DFT results

formula; symmetry; system; theory; remark; result
ZnHfZrN3; Cm, no. 8; -; r2SCAN; -; mean atomic volume 13 Å3/atom
C54 TiGe2; Fddd, no. 70; -; r2SCAN; -; "shear modulus μ 92 GPa; Young's modulus 220 GPa"
In4GeS8; F-43m, no. 216; -; r2SCAN; -; "theoretical density 4.40 g cm⁻³; formation energy ΔEcp relative to the most competing phases 125 meV per atom; E_coh per atom 3.41 eV atom⁻¹; DOS(EF) 0.12 per eV per atom"
CoSi4; I41/amd, no. 141; -; r2SCAN; -; mean atomic volume 14 Å3/atom
MgZnBeTe3; P61, no. 169; -; r2SCAN+rVV10; -; mean atomic volume 28 Å3/atom
TiMnSi; Pnma, no. 62; -; r2SCAN; -; ΔEf -0.7 eV atom⁻¹
MnTi2O6; P21/c, no. 14; neutral oxygen vacancy; r2SCAN; -; change in net spin moment caused by a single vacancy 0.00 μB
GaSb5; P3m1, no. 156; -; r2SCAN+rVV10; -; ΔEf 0.0 eV atom⁻¹
Ca2C3; Pa-3, no. 205; -; r2SCAN+rVV10; -; net magnetization 0.0 μ_B/atom
SbO2F; C2/c, no. 15; (100) surface plane; r2SCAN; -; specific surface energy 0.6 J/m²
Be5Ge2Si3N10; C222, no. 21; -; r2SCAN; -; mean atomic volume 9 Å3/atom
Ni21In14Sn5Sb2; P6/mmm; -; r2SCAN; the magnetic order is undecided; "highest magnetic moment on any atom 0.12 μB; magnetization 0.02 T; spin polarization ratio at the Fermi energy (absolute value) 6 %; energy advantage of parallel spin alignment over the best alternative arrangement 1 meV per magnetic atom"
Fe3Ni5Si; P4/mmm; -; r2SCAN; -; computed Eg 0.0 eV
PbSnNb2S4; P-3m1, no. 164; -; r2SCAN+rVV10; -; ΔEf -1.0 eV atom⁻¹
NaY2Al7C7; R3m, no. 160; -; r2SCAN; -; "theoretical density 3.54 g cm⁻³; formation energy ΔEcp relative to the most competing phases 56 meV per atom; E_coh per atom 5.49 eV atom⁻¹"
KCuSnTe2; Pnma, no. 62; (101) surface plane; r2SCAN+rVV10; -; specific surface energy 0.2 J/m²
Ti4Sn2O9; C2, no. 5; -; r2SCAN; -; "highest magnetic moment on any atom 0.47 μB; magnetization 0.11 T"
LiSiSe2; P-1; -; r2SCAN; -; formation energy ΔEcp relative to the most competing phases 11 meV per atom
Tm8C3S6; P-31m, no. 162; -; r2SCAN; -; ΔEf -1.8 eV atom⁻¹
CsCuHfS3; Cmcm; (010) surface; r2SCAN; -; ionization potential (IP) 1.5 eV
Ca8Ti7TcO24; P-1; -; r2SCAN; -; ΔEf -3.3 eV atom⁻¹
CuSiO3; P4/mbm, no. 127; -; r2SCAN+U+rVV10; -; "highest magnetic moment on any atom 0.72 μB; magnetization 0.00 T; energy advantage of parallel spin alignment over the best alternative arrangement -4 meV per magnetic atom"
KSc5Hf2Se12; C2/m, no. 12; -; r2SCAN+rVV10; -; "Wulff-averaged surface energy 0.42 J/m²; percentage of total facet area from the dominant form in the equilibrium morphology 52 %; Wulff shape flatness 2.28; Wulff shape elongation 1.11; sphericity of the equilibrium crystal shape 0.79; formation energy of a 5-nanometer particle -1.722 eV atom⁻¹"
SrZnAsF; R-3m, no. 166; -; HSE06; -; computed Eg 1.7 eV
CuHg; P4/nmm; (111) surface; r2SCAN; perhaps lowered by a distortion; specific surface energy 0.6 J/m²
VNi20Sn2B6; Fm-3m; -; r2SCAN; -; computed Eg 0.0 eV
Y3Ge4SiBr; Pmmn, no. 59; -; r2SCAN+rVV10; -; ΔEf -0.9 eV atom⁻¹
Cu2Zn2Ge3I12; P-1, no. 2; -; HSE06; -; "computed Eg^dir 2.62 eV; bandgap calculated with spin–orbit coupling (SOC) 2.38 eV"
NiCrO4; Cmcm, no. 63; (011) surface plane; r2SCAN+U; -; ionization potential (IP) 7.7 eV
W4O5(PO4)4; P1, no. 1; -; r2SCAN+U; -; "theoretical density 5.14 g cm⁻³; formation energy ΔEcp relative to the most competing phases 60 meV per atom"
La3PaO7; Cmcm, no. 63; -; r2SCAN+rVV10; -; "minimum VB1–VB2 splitting over states near the VBM 0.00 eV; hole effective mass in the lightest direction 2.75 mₑ; hole effective mass in the heaviest direction 5.90 mₑ; depth of the highest opposite-spin valence state below the valence band maximum 0.00 eV; separation ΔE between the top valence band and the next lower band at the hole band edge 0.14 eV"
ScO(NO3); I4/m, no. 87; -; r2SCAN+rVV10; -; "theoretical density 2.73 g cm⁻³; formation energy ΔEcp relative to the most competing phases 75 meV per atom; E_coh per atom 5.14 eV atom⁻¹"